Sn2BiTe (R-3m)
functional: r2SCAN+rVV10
net spin moment: 0.00 μ_B/atom

Sc₂GeTe₄ (No. 166)
functional: r2SCAN+rVV10
modulus of rigidity (G): 21 GPa
Young's modulus E: 53 GPa

Mn₅Ga₃ (No. 65)
functional: r2SCAN+DMFT at 600 K with a fixed double counting
T_vis of a 10 nm metal film from DMFT: 22 %
PM-phase bandgap Eg in the DMFT calculation of optical spectra: 0.0 eV
DMFT optical spectral weight below 0.5 eV relative to band theory: 45 %
DMFT absorption coefficient at 5000 nm: 21.7 per μm
DMFT reflectance at 5000 nm: 79 %
share of incident solar energy absorbed by a flat surface in DMFT: 42.7 %

Y6IrCd5 (Immm)
functional: r2SCAN
mean atomic volume: 24.8 Å^3/atom

AgZnGaSe₃ (No. 8)
functional: r2SCAN+rVV10
LTC in the direction of easiest heat flow at 300 K from the phonon Boltzmann equation at the r2SCAN level: 2.34 W/(m K)

Cs₂BiHgI₆ (No. 14)
functional: r2SCAN+rVV10
modulus of rigidity (G): 5 GPa
Young's modulus E: 14 GPa

LaIrGeSi2 (I4mm)
functional: the bands' velocities (r2SCAN, with PBEsol's spin-orbit correction)
r2SCAN plasma frequency: 3.52 eV

RuAl₃ (No. 136)
functional: r2SCAN
modulus of rigidity (G): 73 GPa
Young's modulus E: 183 GPa